When CoAuAgGa (No. 99) is calculated with DFT-PBEsol, the a-axis length is 2.898 Å, the c lattice constant is 6.920 Å, the calculated density is 12.39 g/cc, the mean nearest-neighbor separation is 2.572 Å and the minimum nearest-neighbour distance is 2.401 Å. When Zn2La (No. 227) is calculated with DFT-PBE, the a-axis length is 8.012 Å. We ran DFT (LDA) on VNbO4 (Pmn21) and found that its a-axis length is 2.914 Å, its b is 9.303 Å, its c lattice constant is 4.633 Å, its calculated density is 5.496 g/cc, its mean nearest-neighbor separation is 1.922 Å and its avg. distance from Nb to its 6 NNs is 1.998 Å. When the point defect F_O in delafossite LaCuO2 (No. 166) (1 in 16) is calculated with DFT-PBE, the a-axis length is 3.897 Å, the c lattice constant is 16.86 Å, the average nearest-neighbor distance at the doped site is 1.909 Å and the ΔV_atom/V_atom is 0.604 %.